According to r2SCAN on HSE06 geometries, a strontium substitutional on hafnium next to a lithium interstitial defect (Sr_Hf–Liᵢ) in monoclinic HfO₂ (charge 0, spin 1/2, about C1 symmetry, nucleus: O with 1 O at 2.11 Å and 4 Hf at 2.17 to 2.70 Å, with the most spin) (remark: this charge is never the stable one; in a test radical the isotropic part was over 25% off the all-electron value) has a ¹⁷O A_iso of -105 MHz and an A_dip(¹⁷O) (A∥ = A_iso + 2A_dip) of -84.8 MHz.